Calculated properties

The (11-20) surface of In4AlN3P2 (R3m) (5.5 Å film) was studied in PBEsol, where its surface energy γ equals 0.68 J/m². Within PBEsol, the (100) surface of Cs2TlCl5 (I4mm) (19.3 Å film) is found to have an electron affinity χ of 4.92 eV.